{"formula": "Ag2CuIn4", "sg": "C2/m, #12", "case": "(110) face, d_slab = 4.1 Å", "xc": "r²SCAN", "electron work function [eV]": 4.10}
{"formula": "Zr2TaGe2", "sg": "P4/mbm", "case": "(100) surface, 10.4 Å film", "xc": "HSE06", "electron work function [eV]": 3.78}
{"formula": "Au4Al", "sg": "P213, #198", "case": "(001) face, d_slab = 10.4 Å", "xc": "HSE06", "electron work function [eV]": 4.84}
{"formula": "TiSnSe2Te2", "sg": "P2/m, #10", "case": "atomically thin sheet, 1L", "xc": "rVV10", "electron work function [eV]": 5.41}